First-principles data

Task: estimate the r²SCAN-D4//ωB97X-D3(BJ) result for the homogeneous gas-phase silylation step SiHCl₃ + Si₂H₆ → SiH₃SiHCl₂ + SiH₃Cl (remark: not checked against measurements).
Answer: enthalpy of activation at 298 K (singlet pathway, from separated reactants) 228.9 kJ/mol

Task: estimate the r²SCAN-D4//ωB97M-V result for the gas-phase reaction S(OEt)2 → S(OH)(OEt) + C2H4 (remark: not checked against measurements).
Answer: H_TS − H_reactants at 298 K, single step 202.0 kJ/mol

Task: estimate the ωB97M-V//ωB97X-D3(BJ) result for the homogeneous gas-phase silylation step Al(CH₃)₂Cl + SiHCl₃ → Al(SiCl₃)(CH₃)₂ + HCl (remark: not checked against measurements; the saddle lies below the separated products).
Answer: enthalpy of activation at 298 K (singlet pathway, from separated reactants) 161.2 kJ/mol

Task: estimate the PBE0-D3(BJ)//ωB97X-D3(BJ) result for the gas-phase reaction Ru(C2H5)Cp(CO)2 + Si(OH)(OSiH3)3 → RuCp(OH)(CO)2 + Si(OSiH3)3(CH2CH3) (second reactant: a molecular model of a lone silanol; surface modeled: silica) (remark: not checked against measurements).
Answer: enthalpy of activation at 298 K (singlet pathway, from separated reactants) 224.6 kJ/mol

Q: What does CCSD(T)//PBE0-D3(BJ) give for the gas-phase reaction HfCl3(OMe) → HfHCl3 + HCHO (remark: not checked against measurements; the saddle lies below the separated products)?
A: The H_TS − H_reactants at 298 K, single step is 258.1 kJ/mol.

Task: estimate the CCSD(T)//PBE0-D3(BJ) result for the gas-phase reaction Hf(MeCp)2Me(OMe) + NH3 → Hf(MeCp)2(NH2)(OMe) + CH4 (remark: not checked against measurements; the barrier from the reactants' complex may be much higher).
Answer: apparent enthalpy barrier of the single step at 298 K, relative to infinitely separated reactants 99.3 kJ/mol

Task: estimate the ωB97M-V//PBE0-D3(BJ) result for the gas-phase reaction AlH2(NHMe) → AlH + MeNH2 (remark: not checked against measurements; the program warned about an electronic state).
Answer: H_TS − H_reactants at 298 K, single step 286.9 kJ/mol, ΔG‡ (298 K, 1 bar), one step 285 kJ/mol, ΔG‡ (500 K, 1 bar), one step 284 kJ/mol and ΔG‡ (700 K, 1 bar), one step 284 kJ/mol

Task: estimate the ωB97M(2)//PBE0-D3(BJ) result for the gas-phase reaction AlH2Me → AlH + CH4 (remark: not checked against measurements).
Answer: H_TS − H_reactants at 298 K, single step 318.7 kJ/mol

Task: estimate the ωB97M-V//PBE0-D3(BJ) result for the gas-phase reaction SiH3(NHiPr) → SiH3(NH2) + propene (remark: not checked against measurements).
Answer: H_TS − H_reactants at 298 K, single step 297.4 kJ/mol, ΔG‡ (298 K, 1 bar), one step 298 kJ/mol, ΔG‡ (500 K, 1 bar), one step 298 kJ/mol and ΔG‡ (700 K, 1 bar), one step 298 kJ/mol

Task: estimate the r²SCAN-D4//ωB97X-D3(BJ) result for the abstraction reaction ReCl₅ + H → ReCl₄ + HCl in the gas phase (remark: the same calculation in ωB97M-V missed its lab check on activation energies; strong spin-orbit coupling is left out).
Answer: ΔH_act at 298 K (quartet PES, separated reactants as zero) 2.6 kJ/mol

Task: estimate the r²SCAN-D4//ωB97X-D3(BJ) result for the abstraction reaction WCl₆ + H → WCl₅ + HCl in the gas phase (remark: the same calculation in ωB97M-V missed its lab check on activation energies; a lower saddle may exist; strong spin-orbit coupling is left out).
Answer: ΔH‡(298 K) relative to separated reactants on the doublet surface -15.0 kJ/mol

Task: estimate the PW6B95-D3(BJ)//ωB97X-D3(BJ) result for the gas-phase oxidative addition CoCp(CO) + CH3CH2I → Co(C2H5)CpI(CO) (remark: the same calculation in ωB97M-V missed its lab check on activation energies; backside and radical paths weren't searched).
Answer: TS enthalpy relative to isolated reactants (triplet surface, T = 298 K) 49.2 kJ/mol

Q: What does r²SCAN-D4//PBE0-D3(BJ) give for the gas-phase reaction SiCl3CH3 → SiCl2CH2 + HCl (remark: the same calculation in ωB97M-V missed its lab check on main-group barriers; the saddle lies below the separated products)?
A: The transition-state enthalpy relative to reactants at 298 K, one step is 324.7 kJ/mol.

Task: estimate the ωB97M(2)//PBE0-D3(BJ) result for the gas-phase reaction As(OiPr)3 → AsH(OiPr)2 + Me2CO (remark: not checked against measurements).
Answer: H_TS − H_reactants at 298 K, single step 207.1 kJ/mol

Q: What does ωB97M-V//PBE0-D3(BJ) give for the gas-phase reaction SiH3(tBu) → SiH4 + Me2C=CH2 (remark: not checked against measurements)?
A: The H_TS − H_reactants at 298 K, single step is 358.6 kJ/mol, the ΔG‡ (298 K, 1 bar), one step is 358 kJ/mol, the ΔG‡ (500 K, 1 bar), one step is 357 kJ/mol and the ΔG‡ (700 K, 1 bar), one step is 357 kJ/mol.

Q: What does ωB97M-V//PBE0-D3(BJ) give for the gas-phase reaction SeH(OH) → Se + H2O (remark: not checked against measurements; the products need a change of spin)?
A: The H_TS − H_reactants at 298 K, single step is 177.5 kJ/mol, the ΔG‡ (298 K, 1 bar), one step is 178 kJ/mol, the ΔG‡ (500 K, 1 bar), one step is 179 kJ/mol and the ΔG‡ (700 K, 1 bar), one step is 180 kJ/mol.

Task: estimate the r²SCAN-D4//ωB97X-D3(BJ) result for the homogeneous gas-phase silylation step SiH₃Cl + SiH₄ → Si₂H₆ + HCl (remark: not checked against measurements).
Answer: enthalpy of activation at 298 K (singlet pathway, from separated reactants) 216.3 kJ/mol

Task: estimate the r²SCAN-D4//ωB97X-D3(BJ) result for the gas-phase addition OsO4 + H2 → OsO2(OH)2 (remark: not checked against measurements).
Answer: enthalpy of activation at 298 K (singlet pathway, from separated reactants) 92.1 kJ/mol

Task: estimate the PBE0-D3(BJ)//ωB97M-V result for the gas-phase reaction GeH3Br → GeH2 + HBr (remark: not checked against measurements; the saddle lies below the separated products).
Answer: H_TS − H_reactants at 298 K, single step 201.6 kJ/mol

Q: What does r²SCAN-D4//ωB97X-D3(BJ) give for the gas-phase silylation Si(CH3)3(N(CH3)2) + Si2H6 → CH3N(CH3)Si(CH3)2SiH3 + SiH3CH3 (remark: not checked against measurements)?
A: The enthalpy of activation at 298 K (singlet pathway, from separated reactants) is 321.7 kJ/mol.

Q: What does PW6B95-D3(BJ)//ωB97X-D3(BJ) give for the gas-phase reaction Si(CH3)3(OCH3) + cyclo[OSiH2OSiH2] → Si(CH3)3(OSiH2OSiH2OCH3) (second reactant: a molecular model of a siloxane ring of two Si; surface modeled: silica) (remark: not checked against measurements)?
A: The enthalpy of activation at 298 K (singlet pathway, from separated reactants) is 19.4 kJ/mol.

Q: What does CCSD(T)//ωB97X-D3(BJ) give for the gas-phase reaction of CuI with SiH₃ to give atomic copper and SiH₃I (remark: the same calculation in ωB97M-V missed its lab check on activation energies; the saddle lies below the separated products; its basis overbinds saddles with such heavy atoms, so the barrier is probably too low)?
A: The ΔH‡(298 K) relative to separated reactants on the doublet surface is -45.5 kJ/mol.

Task: estimate the PBE0-D3(BJ) result for the gas-phase reaction WCp2H2 + HF → WCp2HF + H2 (remark: not checked against measurements; the barrier from the reactants' complex may be much higher).
Answer: apparent enthalpy barrier of the single step at 298 K, relative to infinitely separated reactants 169.3 kJ/mol and activation entropy at 298 K and 1 bar for a single step, relative to separated reactants -127 J/(mol K)

Q: What does CCSD(T)//ωB97X-D3(BJ) give for the gas-phase reaction CH3CH2OH + Si(NH2)4 → NH3 + Si(NH2)3(OCH2CH3) (second reactant: a molecular model of an amino group; surface modeled: silicon nitride) (remark: not checked against measurements)?
A: The enthalpy of activation at 298 K (singlet pathway, from separated reactants) is 67.6 kJ/mol.